Formula & Space group & System & Theory & Remark & Result \\
\hline
Nb$_{5}$Mo$_{5}$Si$_{6}$ & Cm, #8 & (010)-oriented surface & RPBE & - & CO adsorption energy (RPBE) -2.145 eV \\
Pr$_{2}$Sn$_{3}$Bi & Cmmm, #65 & - & RPBE & - & CO adsorption energy (RPBE) -0.47 eV \\
La$_{2}$Ru & Pnma, #62 & (001)-oriented surface, slab: large & RPBE & - & CO adsorption energy (RPBE) -1.928 eV \\
WSi & P4/nmm, #129 & (110)-oriented surface, slab: large & RPBE & - & CO adsorption energy (RPBE) -1.54 eV \\
LaPdIn$_{4}$ & Cmcm, #63 & - & RPBE & - & CO adsorption energy (RPBE) -0.68 eV; COOH adsorption energy (RPBE) -0.68 eV; difference in adsorption energies ΔΔE_ads(CO − COOH) at the RPBE level 0.00 eV \\
Zr5AlSn3 & P63/mcm & (10-10) surface & RPBE & - & CO adsorption energy (RPBE) -1.996 eV \\
CaPdPb & Pnma, #62 & (210)-oriented surface & RPBE & - & CO adsorption energy (RPBE) -0.81 eV \\
CuCo$_{2}$S$_{4}$ & Fd$\bar{3}$m, #227 & (100)-oriented surface & RPBE & - & CO adsorption energy (RPBE) -0.78 eV \\
NbW$_{4}$ & R$\bar{3}$m, #166 & - & RPBE & −1.90 eV on another face & CO adsorption energy (RPBE) -1.68 eV \\
tetragonal Mo$_{2}$N & - & (112)-oriented surface & RPBE & - & CO adsorption energy (RPBE) -1.44 eV \\
In5Bi3 & I4/mcm & - & RPBE & relaxed again to a c axis 10% longer than its try's & CO adsorption energy (RPBE) -0.01 eV \\
MoGe$_{2}$ & Pnma, #62 & (102)-oriented surface & RPBE & - & CO adsorption energy (RPBE) -1.25 eV; COOH adsorption energy (RPBE) -0.34 eV; difference in adsorption energies ΔΔE_ads(CO − COOH) at the RPBE level -0.91 eV \\